Simulation summary

reaction Cu(hfac)(cod)(g) + 11/4 O2(g) → Cu(s) + cod(g) + 5/4 CF4(g) + 15/4 CO2(g) + HF(g), cod: 1,5-cyclooctadiene, hfac: hexafluoroacetylacetonate by RPBE//rev-vdW-DF2 (remark: this method missed its lab check, putting depositions too far uphill) → ZPE-uncorrected reaction energy (electronic energies only) -13.30 eV, ΔG at 200 °C with each gas at 1 bar -15.60 eV, ΔG at 300 °C with each gas at 1 bar -16.06 eV, ΔG at 400 °C with each gas at 1 bar -16.52 eV
Re(0001) with 3.8 Cl per nm² on its terrace, etch step *ReCl2 + *Cl → ReCl3(g) (the Re is an adatom, and takes Cl from the terrace), 1.05 nm² cell by rev-vdW-DF2//r²SCAN+rVV10 (remark: not checked against measurements; a lower path may exist; the products lie above the transition state; the saddle covers only part of the step; the saddle may be that of another motion) → forward activation energy 0.42 eV
monoclinic ZrO2 (space group P21/c), La on Zr's site, in the growth that favours it most, with chemical potentials relative to the elements of -8 eV for La and -9.04 eV for Zr by r²SCAN with HSE06 band edges (remark: not checked against measurements) → formation energy (charge +1, Fermi level at VBM) 1.86 eV
As on Ga's site near the interface of Al2O3 on cation-terminated In0.5Ga0.5As(001), 3.1 Å into the In0.5Ga0.5As from interface 1, the upper cation-terminated (001) face of In0.5Ga0.5As against Al2O3, at a site bonded to 4 As, Fermi level at the VBM of In0.5Ga0.5As, against grey As and α-Ga by HSE06 (remark: one site in one model; the defect moves or rebonds away from this site; a hybrid's energy for a metal is a doubtful reference; not checked against measurements) → defect formation energy in charge state 0 2.15 eV
monoclinic Ga2O3, complex of Mg incorporated on the Ga sublattice and Si incorporated on the Ga sublattice, charge +1, spin 1/2, on the Ga site with 4 O at a mean 1.84 Å and the Ga site with 6 O at a mean 2.00 Å, about C1 symmetry, nucleus: Si with 4 O at 1.64 to 1.66 Å, part of the defect, 4.48 Å from the atom with the most spin by DD-PBE0 on HSE06 geometries (remark: the isotropic part lacks core polarization) → ²⁹Si a_iso 0.02 MHz, ²⁹Si anisotropic hyperfine parameter b (with A∥ = a + 2b) -0.22 MHz
interstitial oxygen near the interface between amorphous HfO2 and the underlying amorphous In2O3, inside the amorphous HfO2 film, 0.3 Å off interface 2, +2 state bonded to 1 hafnium and 2 oxygen, -2 state bonded to 3 hafnium by HISS (remark: one site in one model; a metastable level in HSE06; the same calculation in HSE06 missed its lab check) → ε(+2/+1) − E_VBM, a-In2O3 1.44 eV
lone Au adatom at a step of Ag(100) whose edge runs along a close-packed row by PBEsol (remark: the same calculation in r2SCAN+rVV10 missed its lab check on barriers) → energy barrier for adatom hops across the upper terrace 0.657 eV, step-edge diffusion barrier (hopping along the step's foot) 0.395 eV, activation energy for hopping down over the step edge, starting at the upper edge 0.786 eV, ESB for a descending hop (descent transition state relative to terrace transition state) 0.179 eV, activation energy for step descent via the exchange mechanism, starting at the upper edge 0.560 eV, step-edge (Ehrlich–Schwoebel) barrier for interlayer exchange, descent saddle minus terrace saddle -0.047 eV
reaction Ir(MeCp)(cod)* + O* → Ir(MeCp)* + cyclo[CH(O)CH2CH2CHCHCH2CH2CH]* on Ir(111) precovered with 7.4 O per nm², 1.61 nm² cell, cod: 1,5-cyclooctadiene by RPBE//rev-vdW-DF2 (remark: includes a transfer of charge that depends on the cell, and is probably overstated; DFT didn't follow the whole path) → activation energy relative to the separately adsorbed reactants 2.47 eV
the reaction AlH(CH3)2* → Al(CH3)2* + H* on Al/Ni-terminated NiAl(110) precovered with 7.5 CH3 per nm², 0.94 nm² cell by optB88-vdW//rev-vdW-DF2 (remark: this method puts whole depositions too far uphill; the layer rearranges into a lower form than its reference; an adsorbed state may be short-lived; the layer rearranges into a higher form than its reference, and a lower one may exist; the layer has a lower arrangement that the search missed) → reaction energy for separately adsorbed reactants and products -0.11 eV
gas-phase dissociative ionization e⁻ + ZnCpMe → ZnCp⁺ + CH3 + 2 e⁻ by CCSD(T)//ωB97X-D3(BJ) (remark: not checked against measurements) → minimum energy thermochemically required for the reaction at 0 K 10.60 eV
amorphous mixed oxide of indium, gallium and zinc in the atomic proportions 2:3:1, Ga atom (bonded to 4 O; to 5 O without the defect; 2.51 Å from the defect) at an O vacancy (charge 0; the missing O was bonded to 3 In and 1 Ga; nearest metals In at 1.7 Å, In at 2.3 Å, Ga at 2.5 Å, Ga at 2.8 Å and In at 2.8 Å) by r²SCAN (remark: not checked against measurements; a learned potential made the glass; with the core hole its sign may differ) → initial-state Ga 1s core-level binding energy shift relative to the Ga average in the defect-free film 0.20 eV, initial-state chemical shift of the Ga 1s XPS binding energy from the same atom's defect-free value 0.28 eV
clean Rh(111) surface, band of the symmetric Rh-O stretch of O bonded to C and three Rh (mixed with the skeletal bend at Rh bonded to O and 9 Rh; one mode per cell) at the reacting site before the step OMe* + H* → MeOH (earlier: MeOH dissociates at a bond to H), in-plane cell area of 1.0 nm² by rev-vdW-DF2 → average length of the stretching bonds 2.143 Å
bare Ta(110) surface, ordered monolayer of the thiol C7H8S (R-SH → RS* + ½ H2, R = benzyl), grafting density 4.35 molecules/nm², 2 per simulation cell by rev-vdW-DF2 (remark: this kind of calculation missed its lab check; a packing with broken molecules is lower, so the layer may not last) → SAM thickness (uncoated surface's top atom to molecules' top atom, H atoms excluded) 6.6 Å
symmetrically dimerized bare diamond(100)(2×1) surface, N atom (in C8H23HfN4; bonded to 2 C and Hf; N-C 1.45 Å, N-Hf 2.03 Å) of reacted Hf(NMe2)4 (split into C8H23HfN4 (on C) and H (on C)), adsorption density 0.99 nm⁻² by HSE06 ΔSCF on r²SCAN+rVV10 geometries (remark: not checked against measurements; other products may be lower) → N 1s ΔBE (ref.: N bound to 2 C and 1 Hf in gaseous Hf[N(CH3)2]4) 0.31 eV
TaC (space group Fm-3m, no. 225), Ca incorporated on the Ta sublattice by r²SCAN → QTAIM atomic charge q(Ca) 1.26 e, Ca magnetic moment 0 μ_B, relaxation volume 5.0 Å3, minimum Ca-C distance 2.33 Å
ZrSi2 (space group Cmcm, no. 63), freestanding 0.73-nm-thick (001)-oriented thin film, thickness of 4 atomic planes by PBEsol on rescaled r²SCAN geometries → g(EF), electronic density of states per atom at the Fermi level 0.382 states/(eV atom)